{"formula": "OH-terminated α-cristobalite SiO2(101) bearing 4.9 single Si–OH groups per square nanometer", "case": "Mn atom (in C5H5Mn; bonded to 5 C, and to 2 O of the surface) of the adsorbed product of the step O-H* + MnCp2 → O-Mn(C5H5)* + CpH, at a coverage of 0.61/nm²", "xc": "r2SCAN on r2SCAN+rVV10 geometries", "remark": "the product may have lower forms", "Bader effective charge of manganese in the ground state [e]": 1.38, "Mn local magnetic moment (spin part, ground state) [Bohr magnetons]": 4.22}